formula  symmetry  case  method  first-step weight loss due to H2 release [%]
Gd3H8Mg  Pm-3m  -  r²SCAN  0.40
H13Ti2V4  Amm2  species: H2, start: crystal  r²SCAN  0.32